Calculated properties

Task: estimate the r2SCAN+rVV10 result for C7H5CuN3O2 (Pnma).
Answer: mean on site force constant (Cu) 214 N/m, mean on site force constant (C) 796 N/m, mean on site force constant (O) 434 N/m, mean on site force constant (N) 693 N/m and mean on site force constant (H) 231 N/m

Task: estimate the r2SCAN+rVV10 result for Ba2YScS5 (Cmc21).
Answer: mean on site force constant (Ba) 82 N/m, mean on site force constant (Y) 128 N/m, mean on site force constant (Sc) 165 N/m and mean on site force constant (S) 98 N/m